DFT results

DD-r2SCAN predicts that technetium on the hafnium site in baddeleyite-type HfO₂ (net spin 1 μB at charge -4 and 0 μB at charge -5) (remark: one charge is never the lowest (negative U); the host also self-traps holes; such values missed their lab check) has an emission width at 0 K (hole capture at charge -5) of 0.48 eV.
DD-r2SCAN gives Y_i in diamond cubic silicon (net magnetization 0 μB (q = +3), 1 μB (q = +2)) (remark: such values missed their lab check) an emission width at 0 K (electron capture at charge +3) of 0.10 eV.
DD-r2SCAN gives Ni_Ga in zinc-blende gallium arsenide (F-43m) (net magnetization 2 μB (q = -1), 1 μB (q = -2)) (remark: such values missed their lab check) an emission width at 0 K (hole capture at charge -2) of 0.12 eV.
DFT (r2SCAN) gives the (Mn_Ga + V_Ga) complex in hexagonal gallium nitride (net magnetization 2 μB (q = -1), 3 μB (q = -2)) (remark: the spin is unsure; may be a broken-symmetry spin state; such values missed their lab check) an emission width at 0 K (hole capture at charge -2) of 0.30 eV.
DFT (r2SCAN) predicts that As_N in β-silicon nitride (N site surrounded by 3 Si atoms averaging 1.73 Å away, m_tot(q = +1) = 1 μB, m_tot(q = 0) = 0 μB, q = 0 not in its ground-state configuration) (remark: one charge is never the lowest (negative U); such values missed their lab check) has an emission width at 0 K (electron capture at charge +1) of 0.61 eV and an emission width at 0 K (hole capture at charge 0) of 0.56 eV.
DD-r2SCAN predicts that Hg_C in carbon (Fd-3m) (net magnetization 2 μB (q = 0), 1 μB (q = -1)) (remark: the spin is unsure; such values missed their lab check) has an emission width at 0 K (electron capture at charge 0) of 0.17 eV and an emission width at 0 K (hole capture at charge -1) of 0.18 eV.
DFT (r2SCAN) gives Pd_Si in 4H-silicon carbide (at a hexagonal (h) Si lattice site, total spin moment 1 μB in the +1 charge state and 2 μB in the 0 charge state) (remark: such values missed their lab check) an emission width at 0 K (electron capture at charge +1) of 0.33 eV and an emission width at 0 K (hole capture at charge 0) of 0.32 eV.
HISS gives V_N in wurtzite aluminum nitride (P6_3mc) (net magnetization 1 μB (q = +2), 0 μB (q = +1)) (remark: such values missed their lab check) an emission width at 0 K (electron capture at charge +2) of 0.56 eV.
DFT (r2SCAN) predicts that P_O in α-quartz silica (N↑ − N↓ equivalent to 1 μB at q = +4 and 0 μB at q = +3, higher-lying local minimum at q = +3) (remark: it has rearranged away from the named sites; one charge is never the lowest (negative U); a lower electronic state was found; an unsure charge correction; such values missed their lab check) has an emission width at 0 K (electron capture at charge +4) of 0.58 eV and an emission width at 0 K (hole capture at charge +3) of 0.60 eV.
DD-r2SCAN gives Re_Zr in monoclinic zirconia (P2_1/c) (net magnetization 2 μB (q = +1), 3 μB (q = 0)) (remark: a lower electronic state was found; the host also self-traps holes; such values missed their lab check) an emission width at 0 K (hole capture at charge 0) of 0.46 eV.
DD-r2SCAN gives Ir_Al in α-alumina (R-3c) (net magnetization 3 μB (q = +3), 2 μB (q = +2)) (remark: such values missed their lab check) an emission width at 0 K (electron capture at charge +3) of 0.69 eV.
DD-r2SCAN predicts that Rh on Ga's site in InGaZnO4 (P2/m) (with its cations ordered, net spin 0 μB at charge +2 and 1 μB at charge +1) (remark: a lower electronic state was found; such values missed their lab check) has an emission width at 0 K (electron capture at charge +2) of 0.56 eV.
DFT (r2SCAN) gives Pt_Ga in β-gallium oxide (Ga site, CN = 6 (O), d_avg = 2.00 Å, M = 0 μB (q = +1), 1 μB (q = 0)) (remark: the host also self-traps holes; such values missed their lab check) an emission width at 0 K (hole capture at charge 0) of 0.60 eV.
DD-r2SCAN gives Ru_Ga in zinc-blende gallium phosphide (F-43m) (net magnetization 1 μB (q = 0), 2 μB (q = -1)) (remark: the spin is unsure; such values missed their lab check) an emission width at 0 K (electron capture at charge 0) of 0.15 eV and an emission width at 0 K (hole capture at charge -1) of 0.15 eV.
HISS gives Co_Hf in HZO (Pc) (net magnetization 3 μB (q = -2), 2 μB (q = -3)) (remark: a lower electronic state was found; the host also self-traps holes; such values missed their lab check) an emission width at 0 K (hole capture at charge -3) of 0.52 eV.
DD-r2SCAN gives Mn_Ge in diamond-cubic germanium (Fd-3m) (net magnetization 4 μB (q = -1), 5 μB (q = -2)) (remark: such values missed their lab check) an emission width at 0 K (electron capture at charge -1) of 0.06 eV and an emission width at 0 K (hole capture at charge -2) of 0.05 eV.
HISS gives Cu on In's site in bixbyite In2O3 (Ia-3) (on the In site with 6 O neighbours at a mean 2.18 Å, net spin 2 μB at charge 0 and 1 μB at charge -1, in a metastable form at charge -1) (remark: the host also self-traps holes; such values missed their lab check) an emission width at 0 K (hole capture at charge -1) of 0.45 eV.
hybrid DFT (HSE06) gives Pd on Si's site in zinc-blende SiGe (F-43m) (an ordered alloy, net spin 1 μB at charge -1 and 0 μB at charge -2) (remark: the spin is unsure; such values missed their lab check) an emission width at 0 K (hole capture at charge -2) of 0.11 eV.